Cu2CdSiSSe3(010) (space group Cm), t_film = 11.9 Å / hybrid DFT (HSE06) / valence band maximum below the vacuum level: 6.15 eV
FeMn2Pd2Ni3 (space group P2/m) / DFT (r2SCAN) (remark: not the ground state) / E_f: -0.15 eV atom⁻¹
BaSeAs2O8 (space group C2/m) / DFT (r2SCAN) / E_f: -1.51 eV atom⁻¹
cesium hexabromouranate(IV) (space group Fm-3m) / DFT-PBEsol / E_f: -1.70 eV atom⁻¹
Ta2NbWS8 (space group P3m1), Sb substituting for Ta (site 2 of 2), 1 in 6 / r2SCAN+rVV10 (remark: doubtful: it includes the strain energy of another functional's geometry) / energy of substitution: 4.98 eV
Pd9NiIn2 (space group P4/mmm), Cu_{Pd} center (site 3 of 4), 1/18 substitution / DFT-PBEsol / average DOS within approximately ±0.4 eV of the Fermi level: 1.016 states/eV per atom
In2TeS4(100) (space group I4/m), t_film = 7.3 Å / hybrid DFT (HSE06) / calculated minimum vertical band gap: 2.757 eV
TiMo2Al2 (space group P4/mbm), neutral B interstitial, 30-atom cell / DFT (r2SCAN) / largest displacement magnitude among host-lattice atoms: 0.424 Å
silver zinc tin sulfide (space group I-42m), Hg_{Ag} center, 1/8 substitution / LAK (remark: doubtful: it includes the strain energy of another functional's geometry) / energy of substitution: 1.60 eV
MoPtPdNi(110) (space group P4mm), t_film = 3.8 Å / EV93 / average DOS within approximately ±0.2 eV of the Fermi level: 1.340 states/eV per atom
In4Al2P5Sb (space group P1), neutral In vacancy (site 3 of 4), 48-atom cell, from the pure elements / hybrid DFT (HSE06) (remark: doubtful: it includes the strain energy of another functional's geometry) / energy of formation: 5.34 eV
SnSi4C (space group Imm2), neutral Sn vacancy, 30-atom cell, from the pure elements / PET-MAD-S 1.6 (machine-learned potential) / energy of formation: 0.71 eV
ThCu2P2(11-20) (space group P-3m1), t_film = 5.9 Å / DFT (r2SCAN) / calculated minimum vertical band gap: 0.439 eV
Sc2SbTe (space group P63/mmc) / DFT-PBEsol / calculated E_gap: 0.00 eV
Na3TaS4 (space group I-42m), Mg substituting for Na (site 1 of 2), 1 in 15 / hybrid DFT (HSE06) / calculated largest Eg near the Fermi energy: 3.202 eV / total magnetization of the cell: 1 μ_B / highest spin magnetic moment among all atomic sites: 0.165 μ_B
Pd2NiF8(100) (space group C2/m), t_film = 8.9 Å / MACE-MPA-0 (machine-learned potential) (remark: not the ground state) / γ_surf: 0.99 J m⁻²
Ti6Ge2Si (space group P31m), neutral V_{Ge} center, 54 atoms per supercell, pure elements as reference / DFT (r2SCAN) / energy of formation: 3.85 eV
InBP2 (space group P3m1), Cd_{In} center (site 1 of 2), 1/8 substitution / HSE03 / average DOS within approximately ±0.4 eV of the Fermi level: 0.098 states/eV per atom
Fr2CrSe2 (space group Ibam), In_{Cr} center, 1/6 substitution / mBEEF / average DOS within approximately ±0.4 eV of the Fermi level: 0.274 states/eV per atom / degree of spin polarisation around EF: 99.58 % / total magnetization of the cell: 21 μ_B / highest spin magnetic moment among all atomic sites: 4.009 μ_B
CaRuSn, (100) film, about 9 Å thick (on the ordered crystal's own axes), with Cd for the outermost Ca / DFT-PBEsol (remark: doubtful: a label or description may not fit the structure that was computed) / distance from a substituent to the closest unsubstituted atom of the slab: 2.779 Å
Ca4Ag16BiSb3 (space group P-43m) / PET-MAD-S 1.6 (machine-learned potential) / transverse sound velocity vt of the polycrystalline aggregate: 1.479 km/s / Debye temperature (elastic): 180.2 K
Na2CdSiS4 (space group I-42m) / DFT (LDA) / E_f: -0.98 eV atom⁻¹
niobium diselenide (space group Cm), As_{Se} center (site 2 of 2), 1/24 substitution / r2SCAN+D3(BJ) (remark: doubtful: the cells may differ in a second way, such as a distortion that only some of them made, so their differences needn't come from the stated change) / average DOS within approximately ±0.4 eV of the Fermi level: 0.625 states/eV per atom
NbMoPt2Al4 (space group Pmm2), neutral Pt vacancy (next to 6 Al, 4 Nb and 2 Pt), 32-atom cell / v2-sregTM / average DOS within approximately ±0.4 eV of the Fermi level: 0.557 states/eV per atom